Computed values

TaN (space group P-6m2), Cr dissolved, rich limits from the elemental reference phases or the onset of spontaneous vacancy formation, neglecting secondary compound phases / RPBE on r²SCAN geometries (remark: not checked against measurements) / activation energy for interstitial diffusion at equilibrium under Ta-rich conditions, referenced to the most stable site 9.65 eV / activation energy for interstitial diffusion at equilibrium under N-rich conditions, referenced to the most stable site 11.54 eV